Simulation summary

With SevenNet-0 (machine-learned potential), we obtain for Cu2CdSiSTe3 (Cm) an isotropic shear modulus μ (Hill approximation) of 12.05 GPa, a Hill-averaged Young's modulus of 33.24 GPa, a ν_H of 0.379, a polycrystalline P-wave velocity of 3.382 km/s, a v_t (polycrystal) of 1.493 km/s and a Debye temperature from elastic constants of 168.9 K.

Calculations on ZrNiGe (P63mc) with HSE yield a calculated electronic band gap of 0.00 eV.

With HSEsol, we obtain for CuInW2O8 (C2/c) a calculated electronic band gap of 2.00 eV.

Calculations on Pb4Hg2Se5Te (P-3m1) with r²SCAN yield an average volume per atom of 28.2 Å^3/atom.

Calculations on LiScPb2O6 (R3) (+1.6% [11-20] uniaxial strain, lateral dimensions fixed) with GGA-PBEsol (remark: without LO-TO splitting) yield a highest phonon wavenumber at q = 0 (without LO–TO splitting) of 558 cm^-1.

With LDA, we obtain for RbKIn2PbSn (Imm2) (remark: doubtful: it includes the strain energy of another functional's geometry) a ΔE_mix vs. P4mm Rb2In2PbSn and P4mm K2In2PbSn of 1.621 meV atom⁻¹.

Calculations on Ti2Mo3WC3 (P3m1) with LDA yield an average volume per atom of 12.1 Å^3/atom.

With GGA-PBEsol, we obtain for CaCuPN (P4/nmm) a lowest zone-centre optic mode frequency (negative when imaginary) of 133.5 cm^-1, a phonon resistivity ρ_ph perpendicular to c at T = 300 K of 9.249 μΩ-cm, a phonon-limited electrical resistivity ρ_c at 300 K of 97.82 μΩ-cm, a dimensionless electron–phonon coupling λ_el-ph of 0.212 and an electron mean free path λ (300 K) of 15.07 nm.